{"formula": "CdAlSbSe", "sg": "R3m, no. 160", "xc": "Boltzmann equation in r2SCAN+rVV10", "off-diagonal fraction κ_OD/κ_L at room temperature (BTE, r2SCAN) [%]": 0.64, "ratio of maximum to minimum directional lattice thermal conductivity at room temperature from the Boltzmann transport equation with the r2SCAN functional": 1.21, "smallest principal value of the lattice thermal conductivity tensor at room temperature from the Boltzmann transport equation with r²SCAN [W m-1 K-1]": 7.72, "r2SCAN BTE mode-averaged phonon linewidth normalized by frequency at room temperature [%]": 1.06, "Tr(κ_L)/3 at room temperature from DFT (r2SCAN) and the Boltzmann transport equation [W m-1 K-1]": 8.82}
{"formula": "ordered W₀.₇₅Mo₀.₂₅S₂", "sg": "P6̄m2, no. 187", "xc": "r2SCAN+rVV10", "total magnetic moment per atom [μB per atom]": 0.00}
{"formula": "chalcopyrite BeSiAs₂", "sg": "I4̄2d, no. 122", "xc": "r²SCAN", "cell volume per atom [Å^3/atom]": 18.9}
{"formula": "diyttrium tritelluride (Y₂Te₃)", "sg": "Fddd, no. 70", "xc": "Boltzmann equation in the hybrid HSE06", "relative coherence contribution to the lattice thermal conductivity at room temperature (BTE, HSE06) [%]": 6.82, "max-to-min anisotropy ratio of the phonon thermal conductivity at room temperature from HSE06 BTE calculations": 1.09, "smallest principal value of the HSE06 BTE lattice thermal conductivity tensor at room temperature [W m-1 K-1]": 2.43, "HSE06-BTE average phonon linewidth normalized by frequency at room temperature [%]": 1.15, "directionally averaged HSE06 κ_L at room temperature [W m-1 K-1]": 2.5}
{"formula": "V6C2N", "sg": "P-31m", "xc": "anisotropic Eliashberg theory in r2SCAN", "anisotropic Migdal–Eliashberg critical temperature T_c calculated with r²SCAN [K]": 0.5}
{"formula": "Zn3Te2Se", "sg": "Imm2", "case": "temperature: 900, bands: hse06, carriers: holes, doping: 19", "xc": "strained cells' levels (r2SCAN, without spin-orbit coupling)", "hole deformation potential [eV]": 2.6}
{"formula": "ordered Cd₀.₂₅Zn₀.₇₅S", "sg": "Pmn2₁, no. 31", "case": "temperature: 600, bands: hse06, carriers: holes, doping: 19", "xc": "perturbation theory (r2SCAN)", "high-frequency dielectric constant used as input to AMSET": 5.4}
{"formula": "Mg5Se4S", "sg": "Immm", "xc": "AMSET without the carriers' screening of phonons (r2SCAN's bands fitted to HSE06's, with spin-orbit coupling)", "n-type carrier mobility at 900 K computed with AMSET [cm² V⁻¹ s⁻¹]": 14, "n-type PF_max at 900 K calculated with AMSET [μW/(cm K²)]": 8.6, "Seebeck coefficient calculated with AMSET at 900 K and an electron concentration of 10¹⁹ cm⁻³ [μV K⁻¹]": -374, "maximum figure of merit zT under electron doping at 900 K using an assumed lattice thermal conductivity": 0.50, "AMSET-calculated n-type mobility at 900 K along the axis with the second-highest mobility [cm² V⁻¹ s⁻¹]": 15, "intrinsic electron–polar-phonon scattering rate at 900 K [per ps]": 365.5}
{"formula": "Ti₂VPd", "sg": "P4/mmm, no. 123", "xc": "GGA-PBEsol", "cell volume per atom [Å^3/atom]": 14.8}
{"formula": "Sc₄CoNi₂", "sg": "I4/mmm, no. 139", "xc": "r²SCAN", "maximum atomic magnetic moment μ_max [Bohr magnetons]": 1.35, "saturation magnetization [T]": 0.16, "modulus of the electron spin polarization P(E_F) [%]": 32, "E(lowest non-FM order) − E(FM) [meV per magnetic atom]": 17}
{"formula": "alpha-diarsenic tritelluride", "xc": "r2SCAN+D4", "shear modulus G [GPa]": 17, "Young's modulus [GPa]": 41}
{"formula": "La₂AlGe₂", "sg": "C2/c, no. 15", "xc": "r2SCAN+rVV10", "formation energy from the elements [eV atom⁻¹]": -0.82}
{"formula": "IrSbTe", "sg": "P213", "case": "(201) surface", "xc": "r²SCAN", "surface formation energy [J/m²]": 1.30}
{"formula": "AgHg₂GaS₄", "sg": "I4̄2m, no. 121", "xc": "Boltzmann equation in r2SCAN+rVV10", "mean fractional phonon linewidth ⟨Γ/ω⟩ at room temperature from vdW-corrected r²SCAN [%]": 10.8}
{"formula": "K₃MoO₄", "sg": "Pmn2₁, no. 31", "xc": "HSE06, on the structure from r2SCAN, of the electrons alone, at long wavelengths", "birefringence": 0.025, "RI": 1.598}
{"formula": "RbHS₃", "sg": "P2₁, no. 4", "xc": "HSE", "theoretical electronic band gap [eV]": 2.98}